Computed values

cobalt monosilicide in P2₁3, cubic, Bᵢ, B₂H₆ and H₂ partial pressures of 1 bar each, compound formation neglected by r2SCAN+rVV10 on rescaled r2SCAN geometries (remark: not checked against measurements) => base-10 logarithm of the solid solubility of boron at 100 °C in atoms per matrix atom -33.4, base-10 logarithm of the solid solubility of boron at 400 °C in atoms per matrix atom -16.5, base-10 logarithm of the solid solubility of boron at 800 °C in atoms per matrix atom -8.5
V2AlC in P63/mmc, interstitial B, under 1 bar each of B2H6 and H2, if no compound forms by r2SCAN+rVV10 on rescaled r2SCAN geometries (remark: not checked against measurements) => base-10 logarithm of the solid solubility of boron at 100 °C in atoms per matrix atom -16.8, base-10 logarithm of the solid solubility of boron at 400 °C in atoms per matrix atom -7.0, base-10 logarithm of the solid solubility of boron at 800 °C in atoms per matrix atom -2.3